DFT results

[vdW-DF2] Hf4VC5 (R-3m), neutral C vacancy (site 2 of 3), 30-atom cell: average DOS within approximately ±0.4 eV of the Fermi level = 0.226 states/eV per atom
[BEEF-vdW] Mo3Ti2S5Se5 (Cm): average DOS within approximately ±0.4 eV of the Fermi level = 0.407 states/eV per atom
[N12-SX] PdZrWSe6, Sb atom occupying a Se lattice site (SbSe) (site 4 of 6) in a sheet, 1-in-18 replacement: average DOS within approximately ±0.4 eV of the Fermi level = 0.186 states/eV per atom
[r2SCAN+D3(BJ)-ATM] güggenite (MgCu2O3), Ta atom occupying a Mg lattice site (TaMg), 1-in-8 replacement: average DOS within approximately ±0.4 eV of the Fermi level = 0.418 states/eV per atom
[HSE06 hybrid DFT] Ti2MoAl5 (P4/mmm), Zr atom occupying a Ti lattice site (ZrTi) (site 2 of 2), 1-in-8 replacement: average DOS within approximately ±0.4 eV of the Fermi level = 0.394 states/eV per atom
[BEEF-vdW] Rh4CuZnGa2 (P4/mmm), neutral Zn-on-Rh antisite defect (ZnRh), supercell size: 32 atoms: average DOS within approximately ±0.4 eV of the Fermi level = 0.491 states/eV per atom
[rev-vdW-DF2] SrRh2As2(110) (P21/c), slab thickness = 7.8 Å: average DOS within approximately ±0.4 eV of the Fermi level = 0.408 states/eV per atom
[DFT (PBEsol)] CaCu11Si (P-1), neutral Cu vacancy (VCu) (next to 8 Cu and 2 Si), supercell size: 26 atoms: average DOS within approximately ±0.4 eV of the Fermi level = 0.342 states/eV per atom
[BEEF-vdW] Ti2CoIn (P-1), Fe atom occupying a Co lattice site (FeCo), 1-in-6 replacement (remark: doubtful: the average over energy may be far from the value at the Fermi level itself, and can even change the other way): average DOS within approximately ±0.4 eV of the Fermi level = 0.909 states/eV per atom
[r2SCAN+rVV10] Hf2Pt8AlNi5 (Cm), middle pair: average DOS within approximately ±0.4 eV of the Fermi level = 0.650 states/eV per atom, spin polarization near E_F = -38.88 %, cell spin magnetic moment = 8.841 μ_B, maximum atom-resolved spin moment = 0.990 μ_B
[r2SCAN+SOC] Pt9Cu3B5 (P-62m), neutral Cu vacancy (VCu), supercell size: 34 atoms: average DOS within approximately ±0.4 eV of the Fermi level = 0.255 states/eV per atom
[DFT (PBEsol)] MoN (P3m1), B substituting for N, 1 in 18: average DOS within approximately ±0.4 eV of the Fermi level = 0.504 states/eV per atom